Calculations on an O atom (bonded to 2 In and 1 Ga; 2.14 Å from the defect) at interstitial H (charge -1; as a hydroxyl; nearest metals In at 2.4 Å, Ga at 2.6 Å, In at 2.8 Å, Ga at 3.1 Å and Ga at 3.3 Å) in a-In-Ga-O (cation ratio In:Ga = 1:1) with DFT-r2SCAN (remark: not checked against measurements; a learned potential made the glass; metals trap two of the electrons, and in HSE06 such forms are almost never as stable as charge +1; without the cell's charged background, about 0.2 eV higher per unit of positive charge; with the core hole its sign may differ) yield an initial-state O 1s binding energy relative to the average for oxygen in the defect-free film of -0.81 eV and an initial-state O 1s core-level shift (CLS) from the same atom's binding energy in the pristine structure of -1.09 eV.
Calculations on an O atom (bonded to 3 Ga; 2.32 Å from the defect) at interstitial H (charge +1; as a hydroxyl; nearest metals Ga at 2.4 Å, Ga at 2.4 Å, Ga at 2.7 Å, In at 3.1 Å and Ga at 3.1 Å) in amorphous In-Ga-Zn-O (In:Ga:Zn = 1:4:1) with DFT-r2SCAN (remark: not checked against measurements; a learned potential made the glass; without the cell's charged background, about 0.2 eV higher per unit of positive charge; with the core hole its sign may differ) yield an initial-state O 1s binding energy relative to the average for oxygen in the defect-free film of -0.11 eV and an initial-state O 1s core-level shift (CLS) from the same atom's binding energy in the pristine structure of 0.26 eV.
With DFT-r2SCAN, we obtain for an O atom (bonded to 2 In and 2 Zn; 2.63 Å from the defect) at an O vacancy (charge 0; the missing O was bonded to 4 In; nearest metals In at 1.4 Å, In at 2.0 Å, In at 2.4 Å, In at 2.5 Å and Zn at 3.3 Å) in a-In-Zn-O (cation ratio In:Zn = 1:1) (remark: not checked against measurements; a learned potential made the glass; with the core hole its sign may differ) an initial-state O 1s binding energy relative to the average for oxygen in the defect-free film of 0.43 eV and an initial-state O 1s core-level shift (CLS) from the same atom's binding energy in the pristine structure of 0.17 eV.
Calculations on an O atom (bonded to 2 Ga and 1 Zn; 2.82 Å from the defect) at interstitial H (charge -1; as H on metal; nearest metals Zn at 1.7 Å, Ga at 1.7 Å, Ga at 2.7 Å, Zn at 2.8 Å and Zn at 3.1 Å) in a-Ga-Zn-O (cation ratio Ga:Zn = 1:2) with DFT-r2SCAN (remark: not checked against measurements; a learned potential made the glass; usually not the lowest form at this charge; without the cell's charged background, about 0.2 eV higher per unit of positive charge; with the core hole its sign may differ) yield an initial-state O 1s binding energy relative to the average for oxygen in the defect-free film of -0.17 eV and an initial-state O 1s core-level shift (CLS) from the same atom's binding energy in the pristine structure of -0.18 eV.
Calculations on an O atom (bonded to 3 In; 3.04 Å from the defect) at an O vacancy with one H 3.8 Å away (charge -1; as H on metal; the missing O was bonded to 3 In; the metals nearest to the vacant site are In at 1.8 Å, In at 1.9 Å, In at 2.2 Å, In at 3.5 Å and In at 3.5 Å) in amorphous In2O3 with DFT-r2SCAN (remark: not checked against measurements; a learned potential made the glass; it may ionize in a larger cell; metals trap two of the electrons, and in HSE06 such forms are almost never as stable as charge +1; without the cell's charged background, about 0.2 eV higher per unit of positive charge; with the core hole its sign may differ) yield an initial-state O 1s binding energy relative to the average for oxygen in the defect-free film of 0.16 eV and an initial-state O 1s core-level shift (CLS) from the same atom's binding energy in the pristine structure of 0.30 eV.
Calculations on an O atom (bonded to 2 In and 2 Zn; 3.12 Å from the defect) at an O vacancy holding one H (charge +1; as H on metal; the missing O was bonded to 2 In and 1 Zn; nearest metals Zn at 2.0 Å, In at 2.1 Å, In at 2.5 Å, Zn at 2.8 Å and Zn at 3.2 Å) in a-In-Zn-O (cation ratio In:Zn = 1:5) with DFT-r2SCAN (remark: not checked against measurements; a learned potential made the glass; without the cell's charged background, about 0.2 eV higher per unit of positive charge; with the core hole its sign may differ) yield an initial-state O 1s binding energy relative to the average for oxygen in the defect-free film of 0.71 eV and an initial-state O 1s core-level shift (CLS) from the same atom's binding energy in the pristine structure of 0.15 eV.
Calculations on an O atom (bonded to 1 Ga and 3 Zn; to 1 Ga and 2 Zn without the defect; 2.52 Å from the defect) at interstitial H (charge -1; as H on metal; nearest metals Zn at 1.7 Å, Zn at 1.7 Å, Ga at 2.6 Å, Ga at 3.0 Å and Zn at 3.4 Å) in amorphous Ga-Zn oxide (Ga:Zn = 1:1) with DFT-r2SCAN (remark: not checked against measurements; a learned potential made the glass; the structure isn't a minimum in HSE06; usually not the lowest form at this charge; without the cell's charged background, about 0.2 eV higher per unit of positive charge; with the core hole its sign may differ) yield an initial-state O 1s binding energy relative to the average for oxygen in the defect-free film of -0.01 eV and an initial-state O 1s core-level shift (CLS) from the same atom's binding energy in the pristine structure of -0.28 eV.
With DFT-r2SCAN, we obtain for an O atom (bonded to 1 In and 2 Ga; to 2 In and 1 Ga without the defect; 3.57 Å from the defect) at an O vacancy (charge +2; the missing O was bonded to 1 In and 2 Ga; nearest metals In at 1.9 Å, Ga at 2.5 Å, Ga at 2.6 Å, Ga at 3.0 Å and Ga at 3.3 Å) in amorphous In-Ga-Zn-O (In:Ga:Zn = 2:3:1) (remark: not checked against measurements; a learned potential made the glass; without the cell's charged background, about 0.2 eV higher per unit of positive charge; with the core hole its sign may differ) an initial-state O 1s binding energy relative to the average for oxygen in the defect-free film of -0.27 eV and an initial-state O 1s core-level shift (CLS) from the same atom's binding energy in the pristine structure of 0.42 eV.
With DFT-r2SCAN, we obtain for an O atom (bonded to 2 Ga and 1 Zn; 2.61 Å from the defect) at interstitial H (charge -1; as H on metal; nearest metals Ga at 1.5 Å, Ga at 2.4 Å, Ga at 2.6 Å, Ga at 3.0 Å and Ga at 3.1 Å) in a-Ga-Zn-O (cation ratio Ga:Zn = 5:1) (remark: not checked against measurements; a learned potential made the glass; usually not the lowest form at this charge; without the cell's charged background, about 0.2 eV higher per unit of positive charge; with the core hole its sign may differ) an initial-state O 1s binding energy relative to the average for oxygen in the defect-free film of -0.54 eV and an initial-state O 1s core-level shift (CLS) from the same atom's binding energy in the pristine structure of -0.29 eV.
With DFT-r2SCAN, we obtain for an O atom (bonded to 3 In; 3.61 Å from the defect) at an O vacancy (charge +2; the missing O was bonded to 2 In, 1 Ga and 1 Zn; nearest metals Ga at 1.6 Å, Zn at 2.1 Å, In at 2.6 Å, In at 2.8 Å and Zn at 3.4 Å) in amorphous In-Ga-Zn-O (In:Ga:Zn = 2:1:2) (remark: not checked against measurements; a learned potential made the glass; without the cell's charged background, about 0.2 eV higher per unit of positive charge; with the core hole its sign may differ) an initial-state O 1s binding energy relative to the average for oxygen in the defect-free film of -0.40 eV and an initial-state O 1s core-level shift (CLS) from the same atom's binding energy in the pristine structure of 0.09 eV.
Calculations on an O atom (bonded to 1 Ga and 3 Zn; 3.43 Å from the defect) at interstitial H (charge -1; as a hydroxyl; nearest metals Zn at 2.2 Å, Zn at 2.4 Å, Zn at 2.4 Å, Zn at 2.4 Å and Zn at 2.8 Å) in a-Ga-Zn-O (cation ratio Ga:Zn = 1:5) with DFT-r2SCAN (remark: not checked against measurements; a learned potential made the glass; it may ionize in a larger cell; metals trap two of the electrons, and in HSE06 such forms are almost never as stable as charge +1; includes a lasting rearrangement of the glass; without the cell's charged background, about 0.2 eV higher per unit of positive charge; with the core hole its sign may differ) yield an initial-state O 1s binding energy relative to the average for oxygen in the defect-free film of 0.50 eV and an initial-state O 1s core-level shift (CLS) from the same atom's binding energy in the pristine structure of 0.10 eV.
Calculations on an O atom (bonded to 4 In; 3.22 Å from the defect) at interstitial H (charge +1; as a hydroxyl; nearest metals Ga at 2.4 Å, In at 2.6 Å, In at 2.7 Å, In at 2.8 Å and In at 3.1 Å) in a-In-Ga-O (cation ratio In:Ga = 3:1) with DFT-r2SCAN (remark: not checked against measurements; a learned potential made the glass; without the cell's charged background, about 0.2 eV higher per unit of positive charge; with the core hole its sign may differ) yield an initial-state O 1s binding energy relative to the average for oxygen in the defect-free film of -0.08 eV and an initial-state O 1s core-level shift (CLS) from the same atom's binding energy in the pristine structure of 0.14 eV.